Computed values

Crystal; Space group; System; Theory; Remark; Free-to-bound emission linewidth at 0 K (hole capture in charge state -2) [eV]
monoclinic HfO2; P21/c; Fe on Hf's site, net spin 5 μB at charge -1 and 4 μB at charge -2; DD-r2SCAN; "the host also self-traps holes; such values missed their lab check"; 0.55